Task: estimate the TASK result for Ca2ScTaO6 in Fm-3m.
Answer: electron band mass 0.60 m₀

Q: What does DFT (PBEsol) give for CdZrPbO5 in P-1?
A: The electron band mass is 0.32 m₀.

Q: What does DFT (r2SCAN) give for Zn2GeSiN4 in I-42m?
A: The electron band mass is 0.26 m₀.

Task: estimate the HSE12 result for K2Li2ZrSe4 in C2/m (remark: doubtful).
Answer: electron band mass 0.50 m₀

Task: estimate the AM05 result for LaSbO4 in I4_1/a.
Answer: electron band mass 0.46 m₀

Q: What does GLLB-SC give for CaPbTe2 in R-3m?
A: The electron band mass is 0.24 m₀.

Q: What does DFT (PBEsol) give for K3AgAu2Cl6 in C2/m?
A: The electron band mass is 0.66 m₀.

Q: What does DFT (PBEsol) give for Pb2CdSn3S6 in C2/m (remark: doubtful: the gap is so narrow that the bands may be inverted)?
A: The electron band mass is 0.15 m₀.

Q: What does DFT (r2SCAN) give for CaTlInBr3Cl in Cm?
A: The electron band mass is 0.57 m₀.

Task: estimate the DFT (PBEsol) result for ScGa3Al2N6 in P-4m2.
Answer: electron band mass 0.28 m₀

Task: estimate the DFT (LDA) result for RbK2NaI4 in P2/m.
Answer: electron band mass 0.29 m₀

Task: estimate the r2SCAN+SOC result for MgZn2SSe2 in Cmc21.
Answer: electron band mass 0.18 m₀